DFT results

* InGaZnO4 in the amorphous phase, O atom (bonded to 3 In and 1 Zn; 3.66 Å from the defect) at interstitial H (charge +1; as a hydroxyl; nearest metals Zn at 2.2 Å, Ga at 2.3 Å, In at 2.4 Å, In at 2.6 Å and Zn at 2.7 Å): HSE06 on r2SCAN geometries (remark: such values missed their lab check; a learned potential made the glass; the sign means little, as η is near 1) nuclear quadrupole coupling constant C_Q of ¹⁷O -1.81 MHz